Calculated properties

Crystal	Symmetry	System	Functional	Remark	Result
PtNiAl3	P3m1	Mn substituting for Ni, 1 in 6	r²SCAN	doubtful	substitution energy 1.58 eV
Cd2HgS2Te	P3m1	(11-20) surface, 6.4 Å film	SCAN	doubtful: it includes the strain energy of another functional's geometry	surface energy 0.29 J/m²